Computed values

## Ti4NbIn3 (I4/mmm)
r²SCAN+rVV10 results
calculated energy gap: 0.00 eV

## MgZnTe2 (P-4m2)
DD-r²SCANH with spin-orbit coupling results
calculated energy gap: 2.72 eV

## K2Cd2Ge2O7 (P-31m, trigonal)
PBE0 results
calculated energy gap: 4.38 eV

## Ag2ZnIn2S5 (C2221, orthorhombic)
HSE06 results
calculated energy gap: 1.73 eV

## Mg3MnS4 (P-43m, cubic)
HSE06 results
calculated energy gap: 3.95 eV

## LaCuOS (lanthanum copper oxysulfide) (P4/nmm, tetragonal)
HSE06+D3 results
calculated energy gap: 2.88 eV
measured: band gap 3.1 eV (ZrCuSiAs type)

## Mg2OsH6 (Fm-3m, cubic)
DD-r²SCANH with spin-orbit coupling results
calculated energy gap: 5.26 eV

## GdSeF (P4/nmm, tetragonal)
r2SCAN results
calculated energy gap: 1.45 eV

## Ta3Mo (Fm-3m, cubic)
r2SCAN results
calculated energy gap: 0.00 eV

## Li3CuS2 (Ibam, orthorhombic)
HSE06 results
calculated energy gap: 3.11 eV

## GaAsO4 (C2221)
HSE06 results
calculated energy gap: 5.50 eV

## Bi2MnSe4 (manganese bismuth selenide) (C2/m, monoclinic)
HSE06 results
calculated energy gap: 1.46 eV

## LiNbO3-type ZnGeO3 (R3c)
HSE06 results
calculated energy gap: 3.71 eV

## LTT La2CoO4
r2SCAN results
calculated energy gap: 1.31 eV

## CaMg2As2 (P-3m1, trigonal)
an optimally tuned hybrid with spin-orbit coupling results
calculated energy gap: 2.13 eV

## Sr2GeSe2S2 (Ama2, orthorhombic)
HSE06 results
calculated energy gap: 3.21 eV